DFT results

We ran optB88-vdW//rev-vdW-DF2 on the reaction CH3OH* + Cl* → CH3O* + HCl* on Mo(111) (remark: the same calculation in rev-vdW-DF2 missed its lab check; freeing the products takes more than this barrier; a lower minimum lies just before the saddle; no saddle was found on the path; a reactant or product has no intact minimum) and found that its maximum energy along the proposed reaction path, relative to the separately adsorbed reactants is 1.29 eV.

We ran RPBE//rev-vdW-DF2 on RhCl(CO)2* + H* -> Rh(CO)2* + HCl* on Rh (211) (remark: probably too high; no saddle, and the path may rise further; a reactant or product has no intact minimum) and found that its maximum energy along the proposed reaction path, relative to the separately adsorbed reactants is 1.68 eV.

We ran r2SCAN+rVV10//rev-vdW-DF2 on the reaction CuI* + Zn* → ZnI* + Cu* on Cu(111) (remark: the same calculation in rev-vdW-DF2 missed its lab check; no saddle, and the path may rise further; the top lies below the separated reactants or products) and found that its maximum energy along the proposed reaction path, relative to the separately adsorbed reactants is 0.18 eV.

When TiI4* + AlH3* -> AlH3I* + TiI3* on Al-terminated Al3Ti (110) is calculated with r2SCAN+rVV10//rev-vdW-DF2 (remark: the same calculation in rev-vdW-DF2 missed its lab check; may include the slab's own magnetism; no saddle was found on the path), the maximum energy along the proposed reaction path, relative to the separately adsorbed reactants is 0.53 eV.

When the surface reaction Al(CH3CH(CH2)CH3)3(ads) + ScBr3(ads) → Al(CH3CH(CH2)CH3)3Br(ads) + ScBr2(ads) on Al/Sc-terminated Al3Sc(111) is calculated with RPBE//rev-vdW-DF2 (remark: no saddle was found on the path; the top lies below the separated reactants or products), the maximum energy along the proposed reaction path, relative to the separately adsorbed reactants is 1.00 eV.

We ran optB88-vdW//rev-vdW-DF2 on the reaction MoBr* + H* → Mo* + HBr* on Mo/N-terminated β-Mo2N(001) (remark: the same calculation in rev-vdW-DF2 missed its lab check; the program warned about an electronic state; probably too high; no saddle, and the path may rise further) and found that its maximum energy along the proposed reaction path, relative to the separately adsorbed reactants is 2.55 eV.